First-principles data

Boltzmann equation in the hybrid HSE06, with Ge's mass set to 118.7 gives Ag₂ZnGeTe₄ in I4̄, No. 82 (temperature: 300, mass of: Ge, mass: 118.7) an average κL at 300 K (HSE06 BTE, one element's mass modified) of 1.63 W/m-K, a largest principal value of the HSE06 BTE lattice thermal conductivity tensor at 300 K after mass substitution on one element of 1.63 W/m-K, a HSE06 Boltzmann-transport lattice thermal conductivity κl along the poorest-conducting direction at 300 K after mass substitution on one element of 1.62 W/m-K, a lattice thermal conductivity anisotropy ratio κ_max/κ_min at 300 K (BTE, HSE06, one element's mass changed) of 1.01, a HSE06-BTE mean phonon thermal conductivity κph at 300 K with no isotope disorder and the mass of one element substituted of 1.64 W/m-K and an average phonon linewidth-to-frequency ratio at 300 K from the HSE06 Boltzmann transport equation with the mass of one element altered of 3.44 %.